DFT results

the reaction cyclo[CH2CH2CHCHCH]* → CpH* + H* on Cu(111) was studied in rev-vdW-DF2 (remark: this method missed its lab check), where its activation energy from the adsorbed reactant equals 0.62 eV. Within PBEsol (partly with r2SCAN force constants) + T-matrix and Boltzmann transport, Zn on C's site in C (Fd-3m) (charge -2, no free-carrier scattering) (remark: the same calculation in r2SCAN missed its lab check on dopants that give free carriers; from a small supercell, whose images affect the defect strongly) is found to have a defect concentration giving ΔκL/κL,0 = −10% at 300 K of 1.4e+18 cm⁻³ and a defect concentration giving ΔκL/κL,0 = −50% at 300 K of 2.2e+19 cm⁻³. Within r2SCAN on r2SCAN+rVV10 geometries, Ce_Hf at the 180° domain wall on (100) in polar orthorhombic HfO2 (space group Pca2_1) (defect at (0, 0, 0) of the nonpolar prototype cell, charge state 0, one per 51 Å² of a wall that preserves the tetragonal pattern and polar-layer registry and moves with each O staying in its cation tetrahedron) (remark: not checked against measurements; the fixed cell favours places midway through a step; depends on the cell's width) is found to have a domain-wall step barrier through the defect, easier direction of 0.063 eV, an Ea for the wall step through the defect, harder direction of 0.064 eV, an Ea for domain-wall motion past the defect (overall, easy direction) of 0.423 eV and an overall barrier to wall passage through the defect, higher-barrier direction of 0.428 eV. the gas-phase dissociative ionization e⁻ + BH(OtBu) → BH⁺ + OtBu + 2 e⁻ was studied in r2SCAN-D4//ωB97X-D3(BJ) (remark: not checked against measurements), where its 0 K thermochemical limit for the reaction equals 14.84 eV. loss of one Cl from SiCl2OC(CH3)(CHC(CH3)(O))* to form SiClOC(CH3)(CHC(CH3)(O))* and Cl* on Si-terminated CoSi2(111) was studied in rev-vdW-DF2 (remark: not checked against measurements), where its reaction energy at infinite separation of the adsorbed species equals 0.10 eV. a shorted capacitor of tetragonal (P4mm) PbZr0.5Ti0.5O3 (001) between SrO-ended SrMoO3(001) electrodes (17 cation planes thick, ending in (Zr,Ti)O2, ordered alloy, cubic perovskite SrMoO3 strained to fit the film, abrupt single-domain model) was studied in spin-polarized r2SCAN+rVV10 on geometries relaxed without spin (remark: the same calculation in r2SCAN+rVV10 missed its lab check; carriers spilled into the film in r2SCAN+rVV10, so barriers and fields reflect a pinned band edge, not the interface; includes any change in the interface's bonding), where its change in electron Schottky barrier height on polarization reversal (P away from minus toward the electrode) equals 1.80 eV. Within LAK on r2SCAN geometries, an O atom (bonded to 3 In and 1 Zn; 3.31 Å from the defect) at interstitial H (charge +1; as a hydroxyl; nearest metals Ga at 2.3 Å, Ga at 2.4 Å, In at 2.6 Å, Ga at 3.0 Å and Ga at 3.0 Å) in amorphous InGaZnO4 quenched at 3 K/ps (remark: such values missed their lab check; a learned potential made the glass; the sign means little, as η is near 1) is found to have a C_Q(¹⁷O) of -2.31 MHz. Within scalar-relativistic CCSD(T), an isolated neutral Sc–Ir atom pair (lowest electronic state found, classical scattering, repulsive part of the potential, vs. center-of-mass energy) (remark: not checked against measurements) is found to have a momentum-transfer cross section at 100 eV of 4.02 Å² and a momentum-transfer cross section at 300 eV of 2.65 Å².